First-principles data

In2AlAs2Sb [Imm2], (010) surface, 4.3 Å film
functional: DFT-r2SCAN
surface energy: 0.49 J/m2